Lu₂Y₆N₇ (Fm-3m) by r2SCAN+rVV10 -> enthalpy of formation -1.90 eV/atom
LuOF (F-43m) by HSE06 hybrid DFT -> theoretical band-gap energy 7.14 eV
CdTa(BF₄)F₆ (P2₁/c) by r2SCAN+U, scaled to measurement -> E_em(Mn²⁺) from r²SCAN+U 2.54 eV
Ca₂PtGe₃ (Pmm2) by r2SCAN meta-GGA -> theoretical band-gap energy 0.00 eV
smithsonite (ZnCO₃) (R-3c) by r2SCAN meta-GGA -> E_ST(h⁺) 0.37 eV, depth of the hole polaron level 1.17 eV
GaSb at a strain of +1.45% by golden rule with model ε(q) on k·p from HSE with spin-orbit coupling, exact exchange interpolated by composition -> log₁₀ C_n (direct Auger) -28.97 cm⁶/s
AgAuI₂ (Ibam) by r2SCAN+rVV10 -> enthalpy of formation -0.16 eV/atom
sodium-doped SnS with a dopant concentration of 10^19.6 cm⁻³, grown at 550 °C and anion share 1 by VASP (PBEsol) (remark: in holes, at the solubility limit) -> log₁₀(doping limit/cm⁻³) 20.55